crystal; symmetry; case; theory; result
Ba3Mg2Cu2As4; P-3m1; -1% uniaxial strain along [11-20]; DFT-r2SCAN; "strain energy Es 0.806 meV atom⁻¹; uniaxial tensile stress (negative in compression) -0.939 GPa"
rhombohedral AlSc3Te6; R-3, no. 148; -; HSEsol; calculated electronic band gap 0.73 eV